Within transition-state theory with Eckart tunneling on CCSD(T)//ωB97X-D3(BJ), the gas-phase ligand-exchange reaction WH3(O)Cl + SiH4 → WH4(O) + SiH3Cl (remark: not checked against measurements; its basis overbinds saddles with such heavy atoms, so the barrier is probably too low) is found to have a log10 of the bimolecular rate constant in cm³/(molecule·s) at 100 °C (high-pressure limit) of -24.7, a log10 of the bimolecular rate constant in cm³/(molecule·s) at 200 °C (high-pressure limit) of -22.1, a log10 of the bimolecular rate constant in cm³/(molecule·s) at 300 °C (high-pressure limit) of -20.6 and a log10 of the bimolecular rate constant in cm³/(molecule·s) at 400 °C (high-pressure limit) of -19.5. Within TASK, interstitial O near the interface of amorphous HfO2 on amorphous InGa3Zn2O8 (0.0 Å into the amorphous HfO2 from interface 2, bonded to 2 O at charge +2, bonded to 2 Hf + 1 In + 1 Zn at charge -2) (remark: one site in one model; includes a wider rearrangement of the stack; the defect moves or rebonds away from this site; not converged with the cell's size; its depth differs with its charge; the same calculation in HSE06 missed its lab check) is found to have an effective U for charge state 0 of 1.19 eV. gaseous La(OH)(OiPr)2 (name: hydroxodiisopropoxolanthanum) was studied in ωB97X-D3(BJ), where its Hirshfeld charge of the lanthanum atom equals 1.02 e, its sum of Hirshfeld atomic charges over the OH ligand equals -0.36 e and its Hirshfeld charge on each isopropoxo ligand equals -0.33 e. The O_i-Hf_Zr complex in monoclinic O2Zr (charge -1, spin 1/2, about C1 symmetry, nucleus: Zr with 8 O at 2.07 to 2.36 Å, 2.21 Å from the atom with the most spin) was studied in DD-PBE0 on HSE06 geometries (remark: this charge is never the stable one; the isotropic part is numerically unsure by about 3 MHz; the isotropic part lacks core polarization), where its isotropic component of the ⁹¹Zr hyperfine tensor equals 11.8 MHz. Cr_i in ordered ZnSe0.25S0.75 (space group P-43m, #215) (chemically ordered alloy) was studied in HSE06 hybrid DFT (remark: a lower state may be missing; a further charge may be stable; this method missed its lab check), where its highest stable charge q equals 2 e and its lowest stable charge state equals 0.00 e. An ordered monolayer of the phosphonic acid C12H27O3P (R-PO(OH)2 → RPO3H* + ½ H2, R = dodecyl) on Ta-terminated (0001) face of θ-TaN was studied in rev-vdW-DF2 (remark: not checked against measurements; the uncoated surface has a lower, rebuilt form; a small difference, which magnifies errors; at one density or more, a head's P has sunk onto the metal, so it's no plain phosphonate; at one density or more, a packing with broken molecules is lower, so the layer may not last; at one density or more, a proton has passed between the heads, so the equation gives their average form), where its grafting energy per additional molecule between grafting densities of 3.84 and 4.48 nm⁻² (negative = favourable) equals -3.0 eV. The Be_Ga-B_Ga complex in hexagonal GaN (charge 0, spin 1/2, about Cs symmetry, nucleus: N with 1 B at 1.60 Å and 2 Ga at 2.01 Å, with the most spin) was studied in PBEsol on HSE06 geometries, where its isotropic hyperfine parameter A_iso of ¹⁴N equals 21.4 MHz, its dipolar hyperfine coupling T of ¹⁴N (A∥ = A_iso + 2T) equals 30.2 MHz, its ¹⁴N NQCC equals 2.72 MHz and its ∫(ρ↑ − ρ↓) dV over the atom's Voronoi cell equals 0.648 electrons. H_i near the interfaces of ZrO2 with a SiO2 interlayer on Si(001) (0.7 Å into amorphous SiO2 from interface 2, the first SiO2/ZrO2 interface, bonded to 1 O at charge +1 and to 2 Zr at charge -1) was studied in HISS (remark: one site in one model; one charge is only metastable; the H stays a proton, with its electrons on the stack's own atoms; its depth differs with its charge; the same calculation in HSE06 missed its lab check), where its trap energy ET − EV for the 0/-1 transition, referenced to the Si valence band equals -0.08 eV. Sn migration by the interstitial mechanism in TiN (space group Fm-3m) was studied in optB86b-vdW on r2SCAN geometries (remark: not checked against measurements), where its barrier to long-range 3D migration equals 1.94 eV, its dissolution energy of Sn at the rate-limiting saddle point (reference: bulk tin) equals 16.56 eV, its true interstitial energy above the ground-state configuration on a host lattice site equals 0.69 eV and its migration barrier for purely interstitial diffusion, without occupying a host lattice site equals 1.25 eV. The reaction H(g) → H(surface) on (10-10)-oriented β-phase Si3N4, starting from a bare surface, with 6.0 adsorbed H per square nanometer (1.32 nm² slab cell) was studied in r2SCAN+rVV10 (remark: not checked against measurements; a rebuilt layer, which a real surface needn't reach), where its average ΔE of reaction over the coverage range from zero to the present coverage equals -3.97 eV. H2* → 2 H* on N(CH3)2-precovered Mo(321) (3.6 N(CH3)2/nm²) (slab cell with a surface area of 1.11 nm²) was studied in r2SCAN+rVV10//rev-vdW-DF2 (remark: the same calculation in rev-vdW-DF2 missed its lab check on clean surfaces' barriers), where its reverse barrier height, Eb,rev, from products at infinite separation on the surface equals 1.54 eV, its ETS relative to the gas-phase reactant equals -0.41 eV and its difference in gas-referenced transition-state energy between the covered and clean surfaces (covered − clean) equals 0.15 eV. Within HSE06 hybrid DFT, (Ge, Sn) co-doped monoclinic ZrO2 (P21/c) with 3.12% Ge and 3.12% Sn on the cation sites (zero pressure, one Zr30GeSnO64 SQS) (remark: not checked against measurements) is found to have a calculated Eg (counting any defect levels) of 5.2 eV. The reaction Ni(CO)4 → Ni(CO)3* + CO* (dissociative adsorption) on clean Al(111) (in-plane supercell area 1.10 nm²) was studied in r2SCAN+rVV10 (remark: this method missed its lab check on barriers; the saddle may be that of another motion), where its barrier height with respect to an intermediate equals 0.17 eV, its ΔE‡ measured from the infinitely separated reactants equals -0.34 eV, its Ea,rev equals 0.49 eV and its overall energy barrier (largest rise from any state to a later one) equals 0.17 eV. Within r2SCAN with half a core hole, an O atom (neighbours Ga at 1.86 Å (which has 4 O), In at 2.13 Å (4 O), In at 2.19 Å (5 O); 1.49 Å from the defect) at an O vacancy (charge +2; the missing O was bonded to 2 In and 1 Ga; nearest metals Ga at 1.8 Å, In at 2.4 Å, In at 2.6 Å, Zn at 3.2 Å and In at 3.5 Å) in amorphous In-Ga-Zn oxide (In:Ga:Zn = 5:1:6) (1 eV broadening, energy scale calibrated to ZnO's measured peak) (remark: not checked against measurements; a learned potential made the glass) is found to have an O K-edge absorption cross section at the 1st of 2 peaks of 1.28 Mb and a σ_abs at O K-edge peak 2 of 2 of 0.47 Mb. Within r2SCAN+rVV10, the band of the umbrella of CH3 bonded to Ga (2 modes per cell) at the reacting site after the step O-SiMe3* + GaMe3 → O-GaMe2* + SiMe4 (earlier: SiMe3(NMe2) binds at O-H and loses NMe2 as HNMe2) on α-cristobalite SiO2(101) with 4.9 single silanols per nm² (1.6 nm² cell) (remark: such values missed their lab check in r2SCAN+rVV10; the product may have lower forms) is found to have a harmonic freq. (intensity-weighted avg.) of 1228 cm^-1 and a harmonic frequency with H replaced by D of 957 cm^-1. Within HSE06 hybrid DFT, interstitial fluorine in amorphous Ga2O3 (site mean) (remark: a learned potential made the glass; not checked against measurements; a lower hop is often missed; one hop doesn't show how mobile it is) is found to have a lowest energy barrier for one F jump between sites at charge state -1 of 0.98 eV.